Computed values

compound	symmetry	case	theory	remark	principal value of A(⁶⁹Ga) closest to zero [MHz]	middle principal value of A(⁶⁹Ga) by magnitude [MHz]	⁶⁹Ga A-tensor eigenvalue of largest magnitude [MHz]
β-Ga2O3	C2/m	W on Ga's site, charge 0, spin 3/2, on the Ga site with 6 O at a mean 2.00 Å, about Cs symmetry, nucleus: Ga with 6 O at 1.92 to 2.08 Å, 3.1 Å from the atom with the most spin, mean of 2 alike	HSE06	the isotropic part lacks core polarization	73.7	74.0	76.5